{"formula": "Sr2NiRh3As4", "sg": "P-4m2", "xc": "DFT-r2SCAN", "quadrupole coupling size (Ni) [MHz]": 0.991, "highest NQR line (Ni) [MHz]": 0.495}
{"formula": "NaSrFe2Cl8", "sg": "C2/m", "xc": "r2SCAN+U+rVV10", "quadrupole coupling size (Sr) [MHz]": 24.1, "highest NQR line (Sr) [MHz]": 3.96, "field gradient Vzz (Fe) [×10²¹ V/m²]": -6.78, "field gradient's asymmetry (Fe)": 0.30}
{"formula": "BaAu2GeTe2S2", "sg": "C2", "xc": "r2SCAN+rVV10", "quadrupole coupling size (Ge) [MHz]": 7.21, "highest NQR line (Ge) [MHz]": 1.20, "field gradient Vzz (Te) [×10²¹ V/m²]": -45.5, "field gradient's asymmetry (Te)": 0.86, "field gradient Vzz (S) [×10²¹ V/m²]": 12.0, "field gradient's asymmetry (S)": 0.99}
{"formula": "SrCaVF6", "sg": "P-31c", "xc": "r2SCAN+U", "quadrupole coupling size (Ca) [MHz]": 2.19, "highest NQR line (Ca) [MHz]": 0.470, "field gradient Vzz (V) [×10²¹ V/m²]": 0.32, "field gradient's asymmetry (V)": 0.00, "quadrupole coupling size (V) [MHz]": 0.400, "highest NQR line (V) [MHz]": 0.086}
{"formula": "InTa2Te4", "sg": "Imm2", "xc": "r2SCAN+rVV10", "quadrupole coupling size (Ta) [MHz]": 1086, "highest NQR line (Ta) [MHz]": 233}
{"formula": "CoZnGe", "sg": "P4/nmm", "xc": "DFT-r2SCAN", "quadrupole coupling size (Zn) [MHz]": 12.6, "highest NQR line (Zn) [MHz]": 3.77, "field gradient Vzz (Ge) [×10²¹ V/m²]": -6.58, "field gradient's asymmetry (Ge)": 0.00, "quadrupole coupling size (Ge) [MHz]": 31.2, "highest NQR line (Ge) [MHz]": 5.20}
{"formula": "HfNiRhPd", "sg": "Pmmm", "xc": "DFT-r2SCAN", "quadrupole coupling size (Pd) [MHz]": 104, "highest NQR line (Pd) [MHz]": 28.3}
{"formula": "Zr6O", "sg": "P-31m", "xc": "DFT-r2SCAN", "quadrupole coupling size (O) [MHz]": 0.172, "highest NQR line (O) [MHz]": 0.052}